Calculated properties

## tetragonal Ru2Al3 in I4/mmm, vacancy-assisted Co migration, Ru-site substitutional–vacancy pair, vacancy also on the Ru site
r²SCAN results
remark: this method missed its lab check; an upper bound
Ea for diffusion at constant cv: 3.10 eV

## orthorhombic titanium disilicide (TiSi2) in Fddd, vacancy-assisted Cd migration, occupying the Si lattice site, associated with a missing Si atom, lattice constants in the order c > b > a
RPBE on r2SCAN geometries results
remark: the same calculation in r2SCAN missed its lab check
Ea for diffusion at constant cv: 0.45 eV

## orthorhombic molybdenum mononitride (MoN) in Pnma, vacancy-assisted Li migration, on the Mo site, paired with a V_Mo, axes b < c < a
r²SCAN results
remark: this method missed its lab check; the perfect host can distort, which makes this less sure; a structure wasn't relaxed in its final electronic state
Ea for diffusion at constant cv: 2.37 eV

## hexagonal niobium diboride (NbB2) in P6/mmm, vacancy-assisted Au migration, Nb-site substitutional–vacancy pair, vacancy also on the Nb site
optB86b-vdW on r2SCAN geometries results
remark: the same calculation in r2SCAN missed its lab check
Ea for diffusion at constant cv: 4.74 eV

## hexagonal zirconium diboride (ZrB2) in P6/mmm, vacancy-assisted Sb migration, Zr-site substitutional–vacancy pair, vacancy also on the Zr site
optB86b-vdW on r2SCAN geometries results
remark: the same calculation in r2SCAN missed its lab check; may not be converged with the cell's size; an upper bound
Ea for diffusion at constant cv: 4.29 eV

## WC in P-6m2, Os migration by the vacancy mechanism, on W's site, paired with a vacancy of W
RPBE on r2SCAN geometries results
remark: the same calculation in r2SCAN missed its lab check
Ea for diffusion at constant cv: 3.79 eV

## V2AlC in P63/mmc, Mo migration by the vacancy mechanism, on Al's site, paired with a vacancy of Al
r²SCAN results
remark: this method missed its lab check
Ea for diffusion at constant cv: 1.36 eV

## orthorhombic dinickel silicide (Ni2Si) in Pnma, vacancy-assisted Y migration, at a Ni lattice site with a paired Ni vacancy, cell axes ordered b < a < c
PBEsol on r2SCAN geometries results
remark: the same calculation in r2SCAN missed its lab check; an upper bound
Ea for diffusion at constant cv: 1.06 eV